Simulation summary

Task: estimate the DFT (PBEsol) result for wurtz-stannite Cu2CdSiS4 (uniaxially strained by +0.75% along [010]).
Answer: ΔE vs. the undeformed cell 0.269 meV/atom and σ (uniaxial, tension positive) 0.616 GPa

Q: What does DFT (PBEsol) give for VNi2 in Cmcm, #63?
A: The lowest zone-center optical phonon frequency (negative if imaginary) is 144.3 cm⁻¹.

Task: estimate the r2SCAN meta-GGA result for AuAsO2 in P21/m (remark: doubtful: this method may have relaxed the cell to another structure than the given one).
Answer: lowest zone-center optical phonon frequency (negative if imaginary) 65.92 cm⁻¹ and orientationally averaged electronic relative permittivity ε_r,∞ 6.241

Task: estimate the DFT (PBEsol) result for MgHfRuCu in F-43m, #216.
Answer: c44 67.49 GPa, free-carrier plasma energy averaged over all directions 5.321 eV, (ρλ)_avg over directions 9.323 10⁻¹⁶ Ω m², Hill-averaged Poisson ratio 0.363, longitudinal wave velocity of the polycrystalline aggregate 4.529 km/s and speed of sound (shear waves, polycrystal) 2.099 km/s

Q: What does HSE06 hybrid DFT give for gold(III) bromide in R-3m, #166 (remark: doubtful)?
A: The theoretical smallest direct gap is 0.275 eV.

Q: What does DFT (PBEsol) give for In5NAs4 in R3m, #160?
A: The volume is 25.5 Å³ per atom.

Task: estimate the DFT (PBEsol) result for RhPt2Zn in Cmmm (-3% biaxial strain in the (001) plane) (remark: without LO-TO splitting).
Answer: top zone-centre optical mode 256 cm⁻¹

Task: estimate the DFT (PBEsol) result for PbReF6 in R-3, #148.
Answer: volume 18.2 Å³ per atom